Simulation summary

With transition-state theory on rev-vdW-DF2//r2SCAN+rVV10, we obtain for the etch step (*Ge)2(*SiH)SiH + H2O2(g) → (*Ge)(*SiH)SiH(OH) + *Ge(OH) (H2O2 breaking the Si-Ge back bond; Ge in place of two of the site's Si neighbours) on Si(100)-(2×1) surface with every surface dimer terminated by one H per atom (cell area 1.18 nm²) (remark: r2SCAN+rVV10 missed its lab check on barriers; a lower path may exist; a structure isn't fully relaxed) a log10(rate/s⁻¹) per free site, from the gas at 1 Torr and 25 °C of -5.8, a log10(rate/s⁻¹) per free site, from the gas at 1 Torr and 250 °C of -2.3, a log10(rate/s⁻¹) per free site, from the gas at 1 Torr and 600 °C of -0.2, a log10 k_ads→TS (s⁻¹) at 25 °C, adsorbed state as reactant of 0.5, a log10 k_ads→TS (s⁻¹) at 250 °C, adsorbed state as reactant of 5.5 and a log10 k_ads→TS (s⁻¹) at 600 °C, adsorbed state as reactant of 8.2. Calculations on the etch step (*O)2SiF2 + H2S(g) → (*O)SiF2(SH) + *OH (H2S breaking the Si-O back bond; once the site has reacted with 1 HF) on a-SiO₂ with 4.1 surface OH sites per nm² (site: Si, initial bonds: F 1.57 Å, F 1.58 Å, O 1.60 Å, O 1.61 Å, bond broken: 1.61 Å, cell area: 1.45 nm²) with transition-state theory on r2SCAN+rVV10 (remark: this method missed its lab check on barriers; one patch of a glass that a learned potential made; one site of one small amorphous model; the surface is metastable, as it has a lower form) yield a log10(r/s⁻¹) for barrier crossing per vacant site from the gas at 1 Torr and 25 °C of -19.6, a log10(r/s⁻¹) for barrier crossing per vacant site from the gas at 1 Torr and 250 °C of -10.4, a log10(r/s⁻¹) for barrier crossing per vacant site from the gas at 1 Torr and 600 °C of -5.4, a log10 of the elementary-step rate constant in s⁻¹ from the adsorbed state at T = 25 °C of -15.7, a log10 of the elementary-step rate constant in s⁻¹ from the adsorbed state at T = 250 °C of -4.1 and a log10 of the elementary-step rate constant in s⁻¹ from the adsorbed state at T = 600 °C of 2.0.